When the loss of one H atom from adsorbed RuO(OH) to the Ru(10-11) surface, leaving RuO<sub>2</sub>* and H* is calculated with rev-vdW-DF2, the O-H separation at the saddle point for the dissociating bond is 1.38 Å, the absolute value of the transition-state imaginary frequency, frozen slab is 1372 cm⁻¹, the transition-state net Bader charge of the adsorbate is -1.02 e and the ZPE(TS) − ZPE(reactant state) is -0.21 eV.